the gas-phase reaction NbI5 → NbI4 + I was studied in a collision-limit estimate on ωB97M-V//PBE0-D3(BJ) (remark: not checked against measurements; unsure, as CCSD(T) disagrees), where its upper-bound log10 k(p→∞) at 200 °C, with k in s⁻¹ equals 6.7, its upper-bound log10 k(p→∞) at 300 °C, with k in s⁻¹ equals 8.5 and its upper-bound log10 k(p→∞) at 400 °C, with k in s⁻¹ equals 9.7.
Within a collision-limit estimate on CCSD(T)//PBE0-D3(BJ), the gas-phase reaction Si(OH)4 → Si(OH)3 + OH (remark: not checked against measurements) is found to have an upper-bound log10 k(p→∞) at 200 °C, with k in s⁻¹ of -44.7, an upper-bound log10 k(p→∞) at 300 °C, with k in s⁻¹ of -33.6 and an upper-bound log10 k(p→∞) at 400 °C, with k in s⁻¹ of -25.9.
Within a collision-limit estimate on r2SCAN-D4//PBE0-D3(BJ), the gas-phase reaction Re(CF3)(CO)5 → Re(CF3)(CO)4 + CO (remark: not checked against measurements) is found to have an upper-bound log10 k(p→∞) at 200 °C, with k in s⁻¹ of -1.9, an upper-bound log10 k(p→∞) at 300 °C, with k in s⁻¹ of 1.5 and an upper-bound log10 k(p→∞) at 400 °C, with k in s⁻¹ of 3.9.
Within a collision-limit estimate on PBE0-D3(BJ), the gas-phase reaction HfF2Cl2 → HfF2Cl + Cl (remark: not checked against measurements) is found to have an upper-bound log10 k(p→∞) at 200 °C, with k in s⁻¹ of -38.4, an upper-bound log10 k(p→∞) at 300 °C, with k in s⁻¹ of -28.8 and an upper-bound log10 k(p→∞) at 400 °C, with k in s⁻¹ of -22.0.
the gas-phase reaction CF2Cl2 → CF2Cl + Cl was studied in a collision-limit estimate on CCSD(T)//PBE0-D3(BJ) (remark: not checked against measurements), where its upper-bound log10 k(p→∞) at 200 °C, with k in s⁻¹ equals -19.1, its upper-bound log10 k(p→∞) at 300 °C, with k in s⁻¹ equals -12.7 and its upper-bound log10 k(p→∞) at 400 °C, with k in s⁻¹ equals -8.2.
the gas-phase reaction Co(dmp)2 → Co(dmp) + dmp (dmp: 3-dimethylaminopropyl) was studied in a collision-limit estimate on ωB97M(2)//PBE0-D3(BJ) (remark: not checked against measurements; far from the other functionals; a ground state's spin is unsure), where its upper-bound log10 k(p→∞) at 200 °C, with k in s⁻¹ equals -15.8, its upper-bound log10 k(p→∞) at 300 °C, with k in s⁻¹ equals -9.1 and its upper-bound log10 k(p→∞) at 400 °C, with k in s⁻¹ equals -4.3.
Within a collision-limit estimate on CCSD(T)//PBE0-D3(BJ), the gas-phase reaction Fe(C6H6)(chd) → Fe(chd) + C6H6 (chd: 1,3-cyclohexadiene) (remark: not checked against measurements; a large T1 diagnostic; the program warned about an electronic state) is found to have an upper-bound log10 k(p→∞) at 200 °C, with k in s⁻¹ of -15.3, an upper-bound log10 k(p→∞) at 300 °C, with k in s⁻¹ of -9.0 and an upper-bound log10 k(p→∞) at 400 °C, with k in s⁻¹ of -4.7.
the gas-phase reaction Hf(NMe2)4 → Hf(NMe2)3 + NMe2 was studied in a collision-limit estimate on PBE0-D3(BJ) (remark: not checked against measurements), where its upper-bound log10 k(p→∞) at 200 °C, with k in s⁻¹ equals -21.9, its upper-bound log10 k(p→∞) at 300 °C, with k in s⁻¹ equals -14.7 and its upper-bound log10 k(p→∞) at 400 °C, with k in s⁻¹ equals -9.6.
Within a collision-limit estimate on ωB97M(2)//PBE0-D3(BJ), the gas-phase reaction SiCl3Br → SiCl2Br + Cl (remark: not checked against measurements) is found to have an upper-bound log10 k(p→∞) at 200 °C, with k in s⁻¹ of -32.2, an upper-bound log10 k(p→∞) at 300 °C, with k in s⁻¹ of -23.5 and an upper-bound log10 k(p→∞) at 400 °C, with k in s⁻¹ of -17.4.
the gas-phase reaction AlPhCl2 → AlCl2 + Ph was studied in a collision-limit estimate on PBE0-D3(BJ) (remark: not checked against measurements), where its upper-bound log10 k(p→∞) at 200 °C, with k in s⁻¹ equals -22.1, its upper-bound log10 k(p→∞) at 300 °C, with k in s⁻¹ equals -14.8 and its upper-bound log10 k(p→∞) at 400 °C, with k in s⁻¹ equals -9.7.
Within a collision-limit estimate on ωB97M-V//PBE0-D3(BJ), the gas-phase reaction SnCl4(SMe2) → SnCl4 + Me2S (remark: not checked against measurements) is found to have an upper-bound log10 k(p→∞) at 200 °C, with k in s⁻¹ of 12.7.
the gas-phase reaction ZnCl2(NHMe2) → ZnCl2 + HNMe2 was studied in a collision-limit estimate on CCSD(T)//PBE0-D3(BJ) (remark: not checked against measurements), where its upper-bound log10 k(p→∞) at 200 °C, with k in s⁻¹ equals 4.6, its upper-bound log10 k(p→∞) at 300 °C, with k in s⁻¹ equals 6.8 and its upper-bound log10 k(p→∞) at 400 °C, with k in s⁻¹ equals 8.3.
Within a collision-limit estimate on CCSD(T)//PBE0-D3(BJ), the gas-phase reaction TiCl2(NH2)2 → TiCl(NH2)2 + Cl (remark: not checked against measurements) is found to have an upper-bound log10 k(p→∞) at 200 °C, with k in s⁻¹ of -28.7, an upper-bound log10 k(p→∞) at 300 °C, with k in s⁻¹ of -20.7 and an upper-bound log10 k(p→∞) at 400 °C, with k in s⁻¹ of -15.2.
Within a collision-limit estimate on PBE0-D3(BJ), the gas-phase reaction [ZnH(SH)]2 → 2 ZnH(SH) (remark: not checked against measurements) is found to have an upper-bound log10 k(p→∞) at 200 °C, with k in s⁻¹ of 8.0, an upper-bound log10 k(p→∞) at 300 °C, with k in s⁻¹ of 9.6 and an upper-bound log10 k(p→∞) at 400 °C, with k in s⁻¹ of 10.8.
Within a collision-limit estimate on PBE0-D3(BJ), the gas-phase reaction NHBr2 → NBr2 + H (remark: not checked against measurements) is found to have an upper-bound log10 k(p→∞) at 200 °C, with k in s⁻¹ of -19.9, an upper-bound log10 k(p→∞) at 300 °C, with k in s⁻¹ of -13.5 and an upper-bound log10 k(p→∞) at 400 °C, with k in s⁻¹ of -9.0.
Within a collision-limit estimate on r2SCAN-D4//PBE0-D3(BJ), the gas-phase reaction Ga(iPr-amd)3 → Ga(iPr-amd)2 + iPr-amd (iPr-amd: N,N'-diisopropylacetamidinato) (remark: not checked against measurements) is found to have an upper-bound log10 k(p→∞) at 200 °C, with k in s⁻¹ of -13.8, an upper-bound log10 k(p→∞) at 300 °C, with k in s⁻¹ of -7.5 and an upper-bound log10 k(p→∞) at 400 °C, with k in s⁻¹ of -3.1.
the gas-phase reaction Pt(PMe3)2 → Pt(PMe3) + PMe3 was studied in a collision-limit estimate on CCSD(T)//PBE0-D3(BJ) (remark: not checked against measurements), where its upper-bound log10 k(p→∞) at 200 °C, with k in s⁻¹ equals -4.8, its upper-bound log10 k(p→∞) at 300 °C, with k in s⁻¹ equals -0.7 and its upper-bound log10 k(p→∞) at 400 °C, with k in s⁻¹ equals 2.2.
Within a collision-limit estimate on ωB97M(2)//PBE0-D3(BJ), the gas-phase reaction ZrCl4(PMe3) → ZrCl4 + PMe3 (remark: not checked against measurements) is found to have an upper-bound log10 k(p→∞) at 200 °C, with k in s⁻¹ of 7.2, an upper-bound log10 k(p→∞) at 300 °C, with k in s⁻¹ of 9.1 and an upper-bound log10 k(p→∞) at 400 °C, with k in s⁻¹ of 10.5.
Within a collision-limit estimate on ωB97M-V//PBE0-D3(BJ), the gas-phase reaction ZrI4 → ZrI3 + I (remark: not checked against measurements) is found to have an upper-bound log10 k(p→∞) at 200 °C, with k in s⁻¹ of -16.2, an upper-bound log10 k(p→∞) at 300 °C, with k in s⁻¹ of -10.3 and an upper-bound log10 k(p→∞) at 400 °C, with k in s⁻¹ of -6.1.
Within a collision-limit estimate on CCSD(T)//PBE0-D3(BJ), the gas-phase reaction V(NtBu)(OEt)3 → V(NtBu)(OEt)2 + OEt (remark: not checked against measurements) is found to have an upper-bound log10 k(p→∞) at 200 °C, with k in s⁻¹ of -19.5, an upper-bound log10 k(p→∞) at 300 °C, with k in s⁻¹ of -12.3 and an upper-bound log10 k(p→∞) at 400 °C, with k in s⁻¹ of -7.2.
Within a collision-limit estimate on ωB97M-V//PBE0-D3(BJ), the gas-phase reaction GaMe2(OMe) → GaMe(OMe) + Me (remark: not checked against measurements) is found to have an upper-bound log10 k(p→∞) at 200 °C, with k in s⁻¹ of -16.4, an upper-bound log10 k(p→∞) at 300 °C, with k in s⁻¹ of -10.4 and an upper-bound log10 k(p→∞) at 400 °C, with k in s⁻¹ of -6.1.
the gas-phase reaction AuMe3(PEt3) → AuMe3 + PEt3 was studied in a collision-limit estimate on r2SCAN-D4//PBE0-D3(BJ) (remark: not checked against measurements), where its upper-bound log10 k(p→∞) at 200 °C, with k in s⁻¹ equals -0.8, its upper-bound log10 k(p→∞) at 300 °C, with k in s⁻¹ equals 2.7 and its upper-bound log10 k(p→∞) at 400 °C, with k in s⁻¹ equals 5.2.
Within a collision-limit estimate on PBE0-D3(BJ), the gas-phase reaction Cu(mmp)2 → Cu(mmp) + mmp (mmp: 1-methoxy-2-methyl-2-propoxo) (remark: not checked against measurements) is found to have an upper-bound log10 k(p→∞) at 200 °C, with k in s⁻¹ of -14.2, an upper-bound log10 k(p→∞) at 300 °C, with k in s⁻¹ of -7.9 and an upper-bound log10 k(p→∞) at 400 °C, with k in s⁻¹ of -3.6.
the gas-phase reaction Ti(NMe2)3(SMe) → Ti(NMe2)3 + SMe was studied in a collision-limit estimate on PBE0-D3(BJ) (remark: not checked against measurements), where its upper-bound log10 k(p→∞) at 200 °C, with k in s⁻¹ equals -16.9, its upper-bound log10 k(p→∞) at 300 °C, with k in s⁻¹ equals -10.7 and its upper-bound log10 k(p→∞) at 400 °C, with k in s⁻¹ equals -6.4.